At the PET-MAD-S 1.6 (machine-learned potential) level, Zn3MgSSe3 [#156] shows an atomic volume of 22.8 A^3/atom. According to SevenNet-l3i5 (machine-learned potential), InZn5Zr6 [#71] has an atomic volume of 19.3 A^3/atom. According to PET-MAD-S 1.6 (machine-learned potential), TiSiGe [#13] has an atomic volume of 14.8 A^3/atom. At the DFT-PBEsol level, MoHf3C2N2 [#5] shows an atomic volume of 11.4 A^3/atom. According to PET-OMat-S (machine-learned potential), SnCr4Nb4 [#44] has an atomic volume of 15.7 A^3/atom. According to DFT-PBEsol, Hf3Ge2 [#127] has an atomic volume of 18.3 A^3/atom. At the DFT-PBEsol level, BaSrSi [Pnma] shows an atomic volume of 34.5 A^3/atom. According to DFT (r2SCAN), Ni6Pt3Pd [#6] has an atomic volume of 12.7 A^3/atom. According to GFN1-xTB (tight binding), Ga4NPAs2 [#121] has an atomic volume of 20.3 A^3/atom. According to DFT-PBEsol, In2MgP2 [#194] has an atomic volume of 22.4 A^3/atom. According to hybrid DFT (HSE06), K2Ti2O5 (potassium dititanate) [#12] has an atomic volume of 15.7 A^3/atom. At the DFT-PBEsol level, InAu4Sb [#216] shows an atomic volume of 19.9 A^3/atom.